Calculated properties

formula & symmetry & case & theory & remark & ²⁹Si isotropic hf coupling (A$_{xx}$ + A$_{yy}$ + A$_{zz}$)/3 [MHz] & ²⁹Si dipolar hyperfine coupling T (A∥ = a$_{iso}$ + 2T) [MHz] \\
\hline
4H-SiC & P63mc & Ag on Si's site, 4H polytype, charge +1, spin 1, on the hexagonal site of Si, about C1 symmetry, nucleus: Si with 4 C at 1.85 to 1.88 Å, 1.85 Å from the atom with the most spin & PBEsol on HSE06 geometries & the isotropic part lacks core polarization & 6.55 & 0.06 \\
silicon-I & - & bismuth–vacancy pair (E center) (VSi–BiSi), charge +1, spin 1, about Cs symmetry, nucleus: Si with 3 Si at 2.34 to 2.36 Å and 1 Bi at 2.74 Å, 4.5 Å from the atom with the most spin, mean of 2 alike & PBEsol on HSE06 geometries & the ground state is unsure; not a gapped ground state in this method; the isotropic part lacks core polarization & -19.4 & -5.23 \\